DFT results

A Zn atom (bonded to 5 O and 1 H; to 4 O without the defect; 1.99 Å from the defect) at interstitial H (charge -1; as H on metal; nearest metals In at 1.9 Å, Zn at 2.0 Å, In at 2.2 Å, In at 3.0 Å and In at 3.4 Å) in amorphous In-Zn oxide (In:Zn = 1:1) was studied in HSE06 on r2SCAN geometries (remark: such values missed their lab check; a learned potential made the glass; usually not the lowest form at this charge; includes a lasting rearrangement of the glass), where its ⁶⁷Zn quadrupole coupling C_Q (eQV_zz/h) equals -20.0 MHz. A Zn atom (bonded to 4 O; to 3 O without the defect; 2.67 Å from the defect) at interstitial H (charge -1; as a hydroxyl; nearest metals Zn at 2.4 Å, Ga at 2.4 Å, Zn at 2.5 Å, Zn at 2.7 Å and Zn at 2.7 Å) in amorphous ternary oxide containing gallium and zinc in a mole ratio of 1 to 5 was studied in HSE06 on r2SCAN geometries (remark: such values missed their lab check; a learned potential made the glass; metals trap two of the electrons, and in HSE06 such forms are almost never as stable as charge +1; includes a lasting rearrangement of the glass), where its ⁶⁷Zn quadrupole coupling C_Q (eQV_zz/h) equals 19.9 MHz. Within LAK on r2SCAN geometries, a Zn atom (bonded to 4 O; 3.37 Å from the defect) at an O vacancy (charge +2; the missing O was bonded to 2 Ga and 2 Zn; nearest metals Ga at 1.8 Å, Ga at 2.0 Å, Zn at 2.1 Å, Zn at 2.6 Å and Zn at 3.4 Å) in amorphous Ga-Zn oxide (Ga:Zn = 1:1) (remark: such values missed their lab check; a learned potential made the glass; the sign means little, as η is near 1) is found to have a ⁶⁷Zn quadrupole coupling C_Q (eQV_zz/h) of -20.4 MHz. Within r²SCAN, a Zn atom (bonded to 4 O; 2.44 Å from the defect) at interstitial H (charge +1; as a hydroxyl; nearest metals Zn at 2.2 Å, Zn at 2.4 Å, Zn at 2.4 Å, Zn at 2.7 Å and In at 2.7 Å) in amorphous ternary oxide containing indium and zinc in a mole ratio of 1 to 5 (remark: such values missed their lab check; a learned potential made the glass; includes a lasting rearrangement of the glass) is found to have a ⁶⁷Zn quadrupole coupling C_Q (eQV_zz/h) of -14.4 MHz and an EFG tensor asymmetry of 0.73. A Zn atom (bonded to 4 O; 2.47 Å from the defect) at an O vacancy holding one H (charge -1; as H on metal; the missing O was bonded to 3 Ga; nearest metals Ga at 1.7 Å, Ga at 1.8 Å, Ga at 2.2 Å, Zn at 2.9 Å and Ga at 3.1 Å) in amorphous ternary oxide containing gallium and zinc in a mole ratio of 2 to 1 was studied in LAK on r2SCAN geometries (remark: such values missed their lab check; a learned potential made the glass; metals trap two of the electrons), where its ⁶⁷Zn quadrupole coupling C_Q (eQV_zz/h) equals 28.7 MHz. A Zn atom (bonded to 4 O at 1.86 to 2.03 Å) in amorphous In-Zn oxide (In:Zn = 1:2) (defect-free, quenched sample 6) was studied in r2SCAN with semicore states (remark: such values missed their lab check; a learned potential made the glass), where its ⁶⁷Zn quadrupole coupling C_Q (eQV_zz/h) equals 30.5 MHz. A Zn atom (bonded to 5 O at 1.94 to 2.23 Å) in amorphous ternary oxide containing gallium and zinc in a mole ratio of 1 to 2 (quenched, defect-free, sample ID 4) was studied in r2SCAN with semicore states (remark: such values missed their lab check; a learned potential made the glass), where its ⁶⁷Zn quadrupole coupling C_Q (eQV_zz/h) equals 29.7 MHz. A Zn atom (bonded to 3 O; 3.65 Å from the defect) at an O vacancy holding one H (charge -1; as H on metal; the missing O was bonded to 2 In and 2 Zn; nearest metals Zn at 1.8 Å, Zn at 1.9 Å, In at 2.1 Å, In at 2.6 Å and Zn at 3.7 Å) in amorphous 3:1:1 indium-gallium-zinc oxide was studied in HSE06 on r2SCAN geometries (remark: such values missed their lab check; a learned potential made the glass; it may ionize in a larger cell; metals trap two of the electrons, and in HSE06 such forms are almost never as stable as charge +1), where its ⁶⁷Zn quadrupole coupling C_Q (eQV_zz/h) equals 17.4 MHz. Within r²SCAN, a Zn atom (bonded to 4 O; 2.52 Å from the defect) at an O vacancy holding two H (charge +2; as one H on metal and a hydroxyl; the missing O was bonded to 1 In, 1 Ga and 2 Zn; nearest metals Zn at 2.0 Å, Zn at 2.0 Å, In at 2.2 Å, Ga at 2.4 Å and Zn at 3.4 Å) in amorphous 1:1:2 indium-gallium-zinc oxide (remark: such values missed their lab check; a learned potential made the glass) is found to have a ⁶⁷Zn quadrupole coupling C_Q (eQV_zz/h) of 17.4 MHz and an EFG tensor asymmetry of 0.80. Within LAK on r2SCAN geometries, a Zn atom (bonded to 3 O and 1 H; to 3 O without the defect; 1.79 Å from the defect) at an O vacancy with one H 2.9 Å away (charge -1; as H on metal; the missing O was bonded to 1 Ga and 3 Zn; the metals nearest to the vacant site are Zn at 1.7 Å, Ga at 1.7 Å, Zn at 1.7 Å, Zn at 2.6 Å and Zn at 2.9 Å) in amorphous 1:3:6 indium-gallium-zinc oxide (remark: such values missed their lab check; a learned potential made the glass; metals trap two of the electrons, and in HSE06 such forms are almost never as stable as charge +1) is found to have a ⁶⁷Zn quadrupole coupling C_Q (eQV_zz/h) of -31.4 MHz. A Zn atom (bonded to 4 O; 3.06 Å from the defect) at an O vacancy (charge 0; the missing O was bonded to 1 In, 2 Ga and 1 Zn; nearest metals In at 1.6 Å, Ga at 1.6 Å, Ga at 2.7 Å, Zn at 3.1 Å and Ga at 3.2 Å) in amorphous 3:2:1 indium-gallium-zinc oxide was studied in HSE06 on r2SCAN geometries (remark: such values missed their lab check; a learned potential made the glass; the structure isn't a minimum in HSE06), where its ⁶⁷Zn quadrupole coupling C_Q (eQV_zz/h) equals 39.0 MHz. Within LAK on r2SCAN geometries, a Zn atom (bonded to 4 O at 1.92 to 2.01 Å) in amorphous 1:3:2 indium-gallium-zinc oxide (quenched, defect-free, sample ID 8) (remark: such values missed their lab check; a learned potential made the glass) is found to have a ⁶⁷Zn quadrupole coupling C_Q (eQV_zz/h) of 8.2 MHz. A Zn atom (bonded to 4 O at 1.97 to 2.03 Å) in amorphous In-Zn oxide (In:Zn = 1:3) (defect-free, quenched sample 6) was studied in r2SCAN with semicore states (remark: such values missed their lab check; a learned potential made the glass), where its ⁶⁷Zn quadrupole coupling C_Q (eQV_zz/h) equals 16.6 MHz. Within LAK on r2SCAN geometries, a Zn atom (bonded to 4 O; to 5 O without the defect; 2.15 Å from the defect) at an O vacancy holding one H (charge +1; as H on metal; the missing O was bonded to 2 Ga and 1 Zn; nearest metals Ga at 1.7 Å, Zn at 2.2 Å, Ga at 2.2 Å, Zn at 2.8 Å and Ga at 3.2 Å) in amorphous 2:3:1 indium-gallium-zinc oxide (remark: such values missed their lab check; a learned potential made the glass; includes a lasting rearrangement of the glass) is found to have a ⁶⁷Zn quadrupole coupling C_Q (eQV_zz/h) of 9.3 MHz. A Zn atom (bonded to 4 O; 3.47 Å from the defect) at an O vacancy with one H 4.2 Å away (charge -1; as H on metal; the missing O was bonded to 1 In and 3 Zn; the metals nearest to the vacant site are Ga at 1.5 Å, In at 1.8 Å, Zn at 2.5 Å, Zn at 2.6 Å and Zn at 3.3 Å) in amorphous 1:1:4 indium-gallium-zinc oxide was studied in LAK on r2SCAN geometries (remark: such values missed their lab check; a learned potential made the glass; metals trap two of the electrons, and in HSE06 such forms are almost never as stable as charge +1; the sign means little, as η is near 1), where its ⁶⁷Zn quadrupole coupling C_Q (eQV_zz/h) equals 17.4 MHz. A Zn atom (bonded to 4 O; 2.40 Å from the defect) at interstitial H (charge +1; as a hydroxyl; nearest metals Zn at 2.3 Å, Zn at 2.4 Å, Zn at 2.5 Å, Ga at 2.6 Å and In at 2.9 Å) in InGaZnO4 (amorphous, quench rate = 3 K/ps) was studied in HSE06 on r2SCAN geometries (remark: such values missed their lab check; a learned potential made the glass; includes a lasting rearrangement of the glass), where its ⁶⁷Zn quadrupole coupling C_Q (eQV_zz/h) equals 17.2 MHz. Within LAK on r2SCAN geometries, a Zn atom (bonded to 4 O; 3.79 Å from the defect) at an O vacancy (charge +2; the missing O was bonded to 1 In and 3 Zn; nearest metals Zn at 2.2 Å, In at 2.3 Å, Zn at 2.3 Å, Zn at 2.9 Å and Zn at 3.7 Å) in amorphous 5:1:6 indium-gallium-zinc oxide (remark: such values missed their lab check; a learned potential made the glass; includes a lasting rearrangement of the glass) is found to have a ⁶⁷Zn quadrupole coupling C_Q (eQV_zz/h) of 17.5 MHz. A Zn atom (neighbours O at 1.92, 1.96 and 1.99 Å; H at 1.65 Å; nearest metal Zn at 2.59 Å; 1.65 Å from the defect) at interstitial H (charge -1; as H on metal; nearest metals Zn at 1.6 Å, Zn at 1.7 Å, Ga at 2.5 Å, Zn at 2.5 Å and Ga at 3.0 Å) in amorphous 2:1:3 indium-gallium-zinc oxide was studied in HSE06 on r2SCAN geometries (remark: such values missed their lab check; a learned potential made the glass; usually not the lowest form at this charge), where its ⁶⁷Zn quadrupole coupling C_Q (eQV_zz/h) equals 18.9 MHz and its EFG tensor asymmetry equals 0.44. A Zn atom (bonded to 4 O; 3.15 Å from the defect) at an O vacancy (charge +2; the missing O was bonded to 1 In and 3 Zn; nearest metals Zn at 1.9 Å, Zn at 2.4 Å, Zn at 2.4 Å, In at 2.6 Å and Zn at 3.1 Å) in amorphous 2:1:2 indium-gallium-zinc oxide was studied in LAK on r2SCAN geometries (remark: such values missed their lab check; a learned potential made the glass; the sign means little, as η is near 1), where its ⁶⁷Zn quadrupole coupling C_Q (eQV_zz/h) equals -14.3 MHz. Within LAK on r2SCAN geometries, a Zn atom (bonded to 4 O; 3.85 Å from the defect) at an O vacancy holding one H (charge -1; as H on metal; the missing O was bonded to 1 In, 1 Ga and 1 Zn; nearest metals Ga at 1.8 Å, Zn at 2.1 Å, In at 2.6 Å, Zn at 3.0 Å and Ga at 3.2 Å) in amorphous 1:2:1 indium-gallium-zinc oxide (remark: such values missed their lab check; a learned potential made the glass; it may ionize in a larger cell; metals trap two of the electrons, and in HSE06 such forms are almost never as stable as charge +1) is found to have a ⁶⁷Zn quadrupole coupling C_Q (eQV_zz/h) of 25.6 MHz.